Computed values

r²SCAN+rVV10 predicts that a freestanding (100)-oriented monoclinic ZrO2 (P21/c) thin film with a thickness of 8 cation layers (before adsorption) (remark: not checked against measurements) has an average surface M–O_2c bond length of 1.98 Å, an average q_Bader of surface O bound to 2 cations of -1.21 e, an average surface M–O_4c bond length of 2.25 Å and an average q_Bader of surface O bound to 4 cations of -1.39 e.
r²SCAN+rVV10 gives a free-standing Hf0.5Zr0.5O2 slab (parent phase: polar orthorhombic Pca21, orientation: (001), cation layers: 6) (polar axis c, Hf and Zr in alternate planes, at +3% biaxial strain, bare, faces named by its polarization as cut) (remark: not checked against measurements; the film left that phase as it relaxed, and what it became depends on the search) an average bond length d_avg of O coordinated to 2 metal atoms at the surface with negative polarization charge of 1.97 Å, a mean Bader charge qB of oxygen with 2 cation neighbours at the negatively polarised face of -1.21 e, an average bond length d_avg of O coordinated to 4 metal atoms at the surface with negative polarization charge of 2.26 Å and a mean Bader charge qB of oxygen with 4 cation neighbours at the negatively polarised face of -1.39 e.
r²SCAN+rVV10 gives a free-standing HfO2 slab (parent phase: polar orthorhombic Pca21, orientation: (101), cation layers: 12) (polar c axis, 1 O²⁻ moved from the negative face to the positive face per 1×2 surface supercell of 73 Å²) (remark: not checked against measurements) an average bond length of 2-fold coordinated O at the positive polar surface of 1.99 Å, a mean QTAIM charge of O with 2 nearest-neighbour cations at the polarisation's positive face of -1.26 e, an average bond length of 3-fold coordinated O at the positive polar surface of 2.11 Å and a mean QTAIM charge of O with 3 nearest-neighbour cations at the polarisation's positive face of -1.32 e.